First-principles data

The ligand transfer O* + CH3COCl → O-CO(CH3)* + Cl*, which hands Cl to a top Si atom (originally bonded to 4 O) on a-SiO2 carrying 1.4 free OH nm⁻² (1.45 nm² surface cell) was studied in r2SCAN+rVV10 (remark: one patch of a glass that a learned potential made; the site is in a strained three-membered ring; the surface is metastable, as it has a lower form), where its interatomic Cl-Si distance in the activated complex (bond made by the reaction) equals 2.38 angstrom, its interatomic C-O distance in the activated complex (bond made by the reaction) equals 2.05 angstrom, its interatomic C-Cl distance in the activated complex (bond cleaved by the reaction) equals 2.18 angstrom and its ω_imag at the TS, lower bound on its absolute value equals 198 cm⁻¹.